DFT results

[GGA-PBEsol] H-terminated Si(100)-(2×1) (one H per dimer atom), band of the bend of SiH bonded to three Si (2 modes per cell) at the reacting site before the step Si-H* + HfCl4 → Si-Cl* + HfHCl3, slab model with a cell area of 1.2 nm²: intensity-weighted mean harmonic frequency = 582 cm-1
[GGA-PBEsol] a-SiO2 surface at a coverage of 4.1 OH/nm², band of the Si-O stretch of OH bonded to Si (mixed with the motion of the slab's own bonds; symmetric Si-O stretch of OH bonded to Si; 4 modes per cell) at the reacting site before the step O-H* + HfCl4 → O-HfCl3* + HCl, slab model with a cell area of 1.5 nm² (remark: such values missed their lab check in r2SCAN+rVV10; one small patch, and a learned potential made the glass): intensity-weighted mean harmonic frequency = 942 cm-1